Calculated properties

InGaZnO$_{4}$ in the amorphous state, H atom (neighbours Zn at 1.63 Å (which has 3 O), Zn at 1.68 Å (4 O); nearest O at 2.54 and 2.59 Å) at interstitial H (charge -1; as H on metal; nearest metals Zn at 1.6 Å, Zn at 1.7 Å, In at 3.2 Å, In at 3.2 Å and Ga at 3.3 Å)
functional: DFT-r2SCAN
remark: such values missed their lab check, which had only other elements; a learned potential made the glass; usually not the lowest form at this charge
nuclear quadrupole coupling constant C_Q of ²H: 0.071 MHz
quadrupole asymmetry parameter η: 0.34